Computed values

orthorhombic Bi3Pt2Mg8 in Cmmm | HLE17 | density of states within about 0.4 eV of the Fermi level 0.342 states/eV per atom
LaScPd2Ga2, (10-10) film, about 12 Å thick, with In for the outermost Ga | HISS | density of states within about 0.2 eV of the Fermi level 0.500 states/eV per atom
YbMgSn in P-62m, (10-10) surface, 19.5 Å film | GGA-PBEsol | work function 3.18 eV
CsKS in P4/nmm, (100) surface, 15.1 Å film | HSE | theoretical band gap 2.49 eV